Calculated properties

The (001) face of TiZrO4 (P21) (thickness t = 5.1 Å) was studied in r2SCAN+rVV10 (remark: doubtful: it includes the strain energy of another functional's geometry), where its surface energy equals 2.60 J/m2. The (10-10) face of InAl5Sb6 (P31m) (thickness t = 13.1 Å) was studied in LDA, where its surface energy equals 0.63 J/m2.